Q: What does harmonic transition-state theory on r²SCAN+rVV10//rev-vdW-DF2 give for the reaction RuI3* → RuI2* + I* on Ru(0001) (remark: the same calculation in rev-vdW-DF2 missed its lab check on barriers)?
A: The log10 of the forward rate constant in s⁻¹ (200 °C) is 10.8, the log10 of the forward rate constant in s⁻¹ (300 °C) is 11.1, the log10 of the forward rate constant in s⁻¹ (400 °C) is 11.3 and the log10 of the backward rate constant in s⁻¹ (300 °C, per site at unit coverages) is 8.7.

Q: What does harmonic transition-state theory on optB88-vdW//rev-vdW-DF2 give for H2* → 2 H* on C-precovered Mo(321) (7.2 C/nm²) (surface cell area 1.11 nm²) (remark: the same calculation in rev-vdW-DF2 missed its lab check on clean surfaces' barriers; the surface itself rearranges)?
A: The log10 of the forward rate constant in s⁻¹ (200 °C) is 12.6, the log10 of the forward rate constant in s⁻¹ (300 °C) is 12.6, the log10 of the forward rate constant in s⁻¹ (400 °C) is 12.6, the log10 of the backward rate constant in s⁻¹ (300 °C, per site at unit coverages) is 6.8 and the log10 of the reaction probability per collision from the gas (300 °C, if the layer doesn't block it) is 0.0.

Q: What does harmonic transition-state theory on RPBE//rev-vdW-DF2 give for the reaction RhCp(CO)2* + O* → RhCp(CO)* + CO2* on Rh(211) (remark: a bond is so stretched that an adsorbate may be little more than its pieces; the saddle is only one stage's, and another may be higher; the barrier may be far too high, as the path may not begin at the reactant's lowest pose; DFT didn't follow the whole path)?
A: The log10 of the forward rate constant in s⁻¹ (200 °C, per site at unit coverages) is -8.4, the log10 of the forward rate constant in s⁻¹ (300 °C, per site at unit coverages) is -4.7 and the log10 of the forward rate constant in s⁻¹ (400 °C, per site at unit coverages) is -2.2.

Q: What does harmonic transition-state theory on optB88-vdW//rev-vdW-DF2 give for the loss of one H atom from adsorbed C2H2 to the Co/Si-terminated CoSi(100) surface, leaving CHC* and H* (remark: the same calculation in rev-vdW-DF2 missed its lab check on barriers)?
A: The log10 of the forward rate constant in s⁻¹ (200 °C) is 5.7, the log10 of the forward rate constant in s⁻¹ (300 °C) is 7.0, the log10 of the forward rate constant in s⁻¹ (400 °C) is 8.0, the log10 of the backward rate constant in s⁻¹ (300 °C, per site at unit coverages) is 9.9 and the log10 of the reaction probability per collision from the gas (300 °C) is 0.0.

Task: estimate the harmonic transition-state theory on r²SCAN+rVV10//rev-vdW-DF2 result for Mo(NH2)F5* → Mo(NH)F5* + H* on the Mo/N-terminated β-Mo2N(001) surface (remark: the same calculation in rev-vdW-DF2 missed its lab check on barriers; may include the slab's own magnetism).
Answer: log10 of the forward rate constant in s⁻¹ (200 °C) -0.6, log10 of the forward rate constant in s⁻¹ (300 °C) 1.8, log10 of the forward rate constant in s⁻¹ (400 °C) 3.5 and log10 of the backward rate constant in s⁻¹ (300 °C, per site at unit coverages) 1.1

Q: What does harmonic transition-state theory on rev-vdW-DF2 give for the reaction CH3O* → HCHO* + H* on Ni(111) (remark: this method missed its lab check on barriers)?
A: The log10 of the forward rate constant in s⁻¹ (200 °C) is 5.1, the log10 of the forward rate constant in s⁻¹ (300 °C) is 6.4, the log10 of the forward rate constant in s⁻¹ (400 °C) is 7.4 and the log10 of the backward rate constant in s⁻¹ (300 °C, per site at unit coverages) is 7.7.

Task: estimate the harmonic transition-state theory on r²SCAN+rVV10//rev-vdW-DF2 result for the Ir(CH2CHCH2)(CO)* fragmentation step giving Ir(CH2CHCH2)* + CO* on an Ir(211) slab (remark: the same calculation in rev-vdW-DF2 missed its lab check on barriers).
Answer: log10 of the forward rate constant in s⁻¹ (200 °C) 5.4, log10 of the forward rate constant in s⁻¹ (300 °C) 6.6, log10 of the forward rate constant in s⁻¹ (400 °C) 7.5 and log10 of the backward rate constant in s⁻¹ (300 °C, per site at unit coverages) 4.1

Q: What does harmonic transition-state theory on r²SCAN+rVV10//rev-vdW-DF2 give for the AlH(CH3)2Cl* + Ti(CH3)Cl2* ⟶ Al(CH3)2Cl* + TiH(CH3)Cl2* step at the Al-terminated γ-TiAl (110) slab (remark: the same calculation in rev-vdW-DF2 missed its lab check on barriers; a bond is so stretched that an adsorbate may be little more than its pieces; the energy of spin polarization is rev-vdW-DF2's; the saddle is only one stage's, and another may be higher; the barrier may be far too high, as the path may not begin at the reactant's lowest pose; the path may not begin at the reactant's pose; DFT didn't follow the whole path; the slab's lower magnetic state isn't used)?
A: The log10 of the forward rate constant in s⁻¹ (200 °C, per site at unit coverages) is 8.2, the log10 of the forward rate constant in s⁻¹ (300 °C, per site at unit coverages) is 8.8 and the log10 of the forward rate constant in s⁻¹ (400 °C, per site at unit coverages) is 9.3.

Task: estimate the harmonic transition-state theory on rev-vdW-DF2 result for CH3N* → CH3* + N* on the Al-terminated RuAl(100) surface (remark: this method missed its lab check on barriers).
Answer: log10 of the forward rate constant in s⁻¹ (200 °C) -4.4, log10 of the forward rate constant in s⁻¹ (300 °C) -1.3, log10 of the forward rate constant in s⁻¹ (400 °C) 1.0 and log10 of the backward rate constant in s⁻¹ (300 °C, per site at unit coverages) -5.8

Task: estimate the harmonic transition-state theory on RPBE//rev-vdW-DF2 result for the reaction SiH4* + F* → SiH3* + HF* on Mo/Si-terminated tetragonal MoSi2(110).
Answer: log10 of the forward rate constant in s⁻¹ (200 °C, per site at unit coverages) 1.3, log10 of the forward rate constant in s⁻¹ (300 °C, per site at unit coverages) 3.3, log10 of the forward rate constant in s⁻¹ (400 °C, per site at unit coverages) 4.7 and log10 of the backward rate constant in s⁻¹ (300 °C, per site at unit coverages) 10.6